Q: What does r²SCAN+U and HSE06 give for FeInF6 in R-3, No. 148?
A: The electronic permittivity is 2.33, the ionic permittivity is 4.47, the refractive index is 1.53, the birefringence is 0.019, the reflectance below the gap is 0.043 and the electronic polarisability is 7.97 Å³ per formula unit.

Q: What does r²SCAN+U and HSE06 give for (NH4)2NaFeF6 in Fm-3m (remark: has imaginary modes)?
A: The electronic permittivity is 2.13, the refractive index is 1.46, the birefringence is 0.000, the reflectance below the gap is 0.035, the electronic polarisability is 10.1 Å³ per formula unit and the highest polar longitudinal frequency is 3522 cm-1.

Task: estimate the r2SCAN result for RbNa2AuO2 in Pnnm.
Answer: electronic permittivity 3.37, ionic permittivity 6.41, refractive index 1.84, birefringence 0.077, reflectance below the gap 0.087 and electronic polarisability 11.9 Å³ per formula unit

Task: estimate the r²SCAN and r²SCAN+rVV10 result for lucabindiite (KAs4O6Cl).
Answer: electronic permittivity 3.53, ionic permittivity 8.13, refractive index 1.88, birefringence 0.297, reflectance below the gap 0.093 and electronic polarisability 22.7 Å³ per formula unit

Task: estimate the HSE06 result for CsMnO4 (caesium permanganate) in Pnma, No. 62.
Answer: electronic permittivity 2.68, refractive index 1.64, birefringence 0.016, reflectance below the gap 0.058 and electronic polarisability 9.85 Å³ per formula unit

Task: estimate the HSE06 result for Ba2LaZn2TaO8 in P4/mmm.
Answer: electronic permittivity 4.33, refractive index 2.08, birefringence 0.000, reflectance below the gap 0.123 and electronic polarisability 24.2 Å³ per formula unit

Task: estimate the HSE06 result for NaMnP in P4/nmm.
Answer: electronic permittivity 7.29, refractive index 2.70, birefringence 0.447, reflectance below the gap 0.211 and electronic polarisability 9.07 Å³ per formula unit

Task: estimate the r²SCAN+U and HSE06 result for huntite-type yttrium chromium borate.
Answer: electronic permittivity 3.69, ionic permittivity 6.33, refractive index 1.92, birefringence 0.087, reflectance below the gap 0.099 and electronic polarisability 21.9 Å³ per formula unit

Task: estimate the HSE06 result for KNaGeF6 in Pnma, No. 62.
Answer: electronic permittivity 1.86, refractive index 1.36, birefringence 0.009, reflectance below the gap 0.024 and electronic polarisability 6.80 Å³ per formula unit

Task: estimate the PBEsol+U result for Sm2MgIrO6 in P21/c.
Answer: electronic permittivity 6.97, ionic permittivity 11.0, refractive index 2.64, birefringence 0.286, reflectance below the gap 0.203 and electronic polarisability 18.7 Å³ per formula unit

Q: What does r2SCAN give for PbNb2O6 in R3 (remark: has imaginary modes)?
A: The electronic permittivity is 5.48, the refractive index is 2.34, the birefringence is 0.020, the reflectance below the gap is 0.161, the electronic polarisability is 17.7 Å³ per formula unit and the highest polar longitudinal frequency is 917 cm-1.
In the lab, PbNb2O6 (phase not stated) shows a refractive index of 2.43 (at 671 nm, middle principal value).

Q: What does r2SCAN give for Ca4Ta2O9 in P-3c1?
A: The electronic permittivity is 3.63, the ionic permittivity is 8.91, the refractive index is 1.91, the birefringence is 0.032, the reflectance below the gap is 0.097 and the electronic polarisability is 22.5 Å³ per formula unit.

Q: What does r2SCAN give for CaPdF6 in P-31c, No. 163?
A: The electronic permittivity is 2.57, the ionic permittivity is 2.58, the refractive index is 1.60, the birefringence is 0.025, the reflectance below the gap is 0.054 and the electronic polarisability is 9.25 Å³ per formula unit.

Q: What does HSE06 give for LaAgO3 in Pbcm, No. 57?
A: The electronic permittivity is 5.34, the refractive index is 2.31, the birefringence is 0.563, the reflectance below the gap is 0.157 and the electronic polarisability is 10.6 Å³ per formula unit.

Task: estimate the r²SCAN and r²SCAN+rVV10 result for Ag3TaSe4 in P-43m, No. 215.
Answer: electronic permittivity 5.17, ionic permittivity 0.35, refractive index 2.27, birefringence 0.000, reflectance below the gap 0.151 and electronic polarisability 32.3 Å³ per formula unit

Task: estimate the r2SCAN result for Sr3Te4O11 in P-1.
Answer: electronic permittivity 3.71, ionic permittivity 10.9, refractive index 1.93, birefringence 0.191, reflectance below the gap 0.100 and electronic polarisability 34.2 Å³ per formula unit

Task: estimate the r2SCAN result for Ca2CuNSe in P4/mmm, No. 123.
Answer: electronic permittivity 7.37, ionic permittivity 10.9, refractive index 2.72, birefringence 0.181, reflectance below the gap 0.213 and electronic polarisability 14.8 Å³ per formula unit

Task: estimate the r2SCAN result for La3CuGeS7 in P63, No. 173.
Answer: electronic permittivity 6.71, ionic permittivity 8.45, refractive index 2.59, birefringence 0.049, reflectance below the gap 0.196 and electronic polarisability 43.1 Å³ per formula unit

Task: estimate the HSE06 result for CaMn2(P2O7)2 in P1, No. 1.
Answer: electronic permittivity 3.04, refractive index 1.74, birefringence 0.175, reflectance below the gap 0.074 and electronic polarisability 24.6 Å³ per formula unit

Q: What does HSE06 give for Cs3NaMo2O8 in P-3m1, No. 164?
A: The electronic permittivity is 2.70, the refractive index is 1.64, the birefringence is 0.030, the reflectance below the gap is 0.059 and the electronic polarisability is 24.7 Å³ per formula unit.

Task: estimate the r2SCAN result for IrBiP in P21/c, No. 14.
Answer: electronic permittivity 28.3, ionic permittivity 10.2, refractive index 5.32, birefringence 0.958, reflectance below the gap 0.467 and electronic polarisability 12.8 Å³ per formula unit

Task: estimate the HSE06 result for BaAu2GeSe4 in I222, No. 23.
Answer: electronic permittivity 6.87, refractive index 2.62, birefringence 0.316, reflectance below the gap 0.200 and electronic polarisability 34.8 Å³ per formula unit

Task: estimate the r²SCAN+U and HSE06 result for CrTaO4 (chromium(III) tantalate) in I41md, No. 109.
Answer: electronic permittivity 4.94, ionic permittivity 21.6, refractive index 2.22, birefringence 0.112, reflectance below the gap 0.144 and electronic polarisability 8.86 Å³ per formula unit

Q: What does r²SCAN+U and HSE06 give for MgHfV2O6 in P1, No. 1?
A: The electronic permittivity is 4.44, the ionic permittivity is 10.2, the refractive index is 2.11, the birefringence is 0.067, the reflectance below the gap is 0.127 and the electronic polarisability is 13.7 Å³ per formula unit.